Q: What does r2SCAN give for interstitial Cl in RhSi [P213] (remark: another form may be the real one)?
A: The Δr(Cl, nearest ideal Rh site) is 1.14 Å.